{"compound": "amorphous HfO2 with a surface OH density of 6.7 nm⁻²", "system": "surface Hf atom (bonded to 7 O; 2.5 Å below the adsorbate-free surface's top heavy atom) beside intact adsorbed ZrCp(NMe2)3, surface concentration Γ = 0.84 nm⁻²", "method": "r²SCAN ΔSCF on r²SCAN+rVV10 geometries", "remark": "its lab check passed, but had no case like this; one small patch, and a learned potential made the glass; a bond of the surface opens; less sure for a transition metal in a compound", "ΔBE(Hf 4f7/2) vs. the substrate peak [eV]": 0.60, "Hf 4f7/2 CLS in the initial-state approximation, relative to the substrate peak [eV]": 0.48, "final-state contribution to the Hf 4f7/2 core-level shift relative to the substrate peak [eV]": 0.12}